According to DFT-r2SCAN, an O atom (bonded to 1 In and 2 Ga; 3.33 Å from the defect) at interstitial H (charge -1; as a hydroxyl; nearest metals Zn at 2.4 Å, Ga at 2.5 Å, In at 2.6 Å, In at 2.7 Å and Zn at 3.0 Å) in amorphous InGaZnO4 generated with a cooling rate of 3 K/ps (remark: such values missed their lab check; a learned potential made the glass; it may ionize in a larger cell; metals trap two of the electrons, and in HSE06 such forms are almost never as stable as charge +1; includes a lasting rearrangement of the glass) has an oxygen-17 quadrupolar coupling C_Q of 4.70 MHz and an EFG asymmetry parameter η of 0.52.